Computed values

Ba2Ni2In (C2/m) was studied in r2SCAN+rVV10, where its plasma frequency equals 2.73 eV, its rms Fermi velocity equals 3.56 ×10⁵ m/s, its resistivity times mean free path equals 25.8 ×10⁻¹⁶ Ω m², its lowest plasma frequency equals 1.49 eV, its highest plasma frequency equals 3.35 eV and its resistivity times mean free path along best axis equals 18.9 ×10⁻¹⁶ Ω m². Within r²SCAN, Ti4Pd4Zn (I4/mmm, #139) is found to have an electrons outside the atoms per formula unit of 0.21. Ag2MgAsS4 (I-4, #82) was studied in r²SCAN, where its elastic constant (C11) equals 69.1 GPa, its elastic constant (C12) equals 53.3 GPa, its elastic constant (C13) equals 51.2 GPa, its elastic constant (C33) equals 58.7 GPa, its elastic constant (C44) equals 7.1 GPa and its elastic constant (C66) equals 6.1 GPa. Electrons in Ba2Sn (Pnma, #62) was studied in r2SCAN + spin-orbit coupling (remark: The undoped crystal's own electrons and holes change the coefficient by 10 μV/K or more up to 10¹⁹ per cm³ at 600 K and up to 10¹⁹ at 900 K, and the second set's often at heavier doping and lower temperature too. Those values hang on the gap, and on giving electrons and holes the same relaxation time. r2SCAN usually makes a gap too narrow. HSE06 gives these bands a gap of 0.38 eV), where its highest power factor over relaxation time (with a coefficient of at least 100 microvolt per K, 900 K) equals 21 ×10¹⁰ W/(m K² s). Na4PbGe2S6 (C2) was studied in r²SCAN, where its rms displacement along one axis at 298 K (Na) equals 0.151 Å, its rms displacement along one axis at 298 K (Pb) equals 0.119 Å, its rms displacement along one axis at 298 K (Ge) equals 0.096 Å and its rms displacement along one axis at 298 K (S) equals 0.116 Å. Rb2KHg3F12 (P-1) was studied in r²SCAN, where its hole mass (at 3° from [1−1−1]) equals 7.2 m_e and its hole mass (at 10° from [110]) equals 19 m_e. Within r2SCAN+rVV10, NbAs(001)/SrMg2Bi2(0001) is found to have a shortest distance across of 2.71 Å. Within r2SCAN with HSE06 band edges, the Vac_Hf defect in Hf3ZrO8 (I-42m, #121) (Wyckoff position 4d (0, 0.5, 0.25), growth conditions most favorable for the defect) (remark: From another starting structure this defect rearranged the whole cell, so a lower form exists, its energies are upper limits, and its levels may be wrong) is found to have a formation energy with Fermi level in mid gap of 0.56 eV. Within HSE06 + spin-orbit coupling, Ba3SiO (Imma, #74) is found to have a undoped Seebeck coefficient with scattering by density of states (300 K) of -54 μV/K, a undoped Seebeck coefficient with scattering by density of states (600 K) of 3 μV/K and a undoped Seebeck coefficient with scattering by density of states (900 K) of -18 μV/K. Within r²SCAN, the 197Au Mössbauer spectrum of Pd4AuZn3 (P4/mmm, #123) is found to have a quadrupole splitting (Au) of -1.03 mm/s, a field gradient Vzz (Au) of -9.69 ×10²¹ V/m² and a field gradient's asymmetry (Au) of 0.00. Within HSE06 + spin-orbit coupling, electrons in LaAuSb2 (P4/nmm, #129) is found to have a Seebeck coefficient at 900 K (doping 1e+18 per cm³) of -25 μV/K, a Seebeck coefficient at 900 K (doping 1e+19 per cm³) of -25 μV/K and a Seebeck coefficient at 900 K (doping 1e+20 per cm³) of -24 μV/K. Within r2SCAN + spin-orbit coupling, Cr3MnRh4 (I4/mmm) is found to have a magnetic anisotropy constant of -1.83 MJ/m³ and a magnetic anisotropy energy of -0.31 meV per magnetic atom.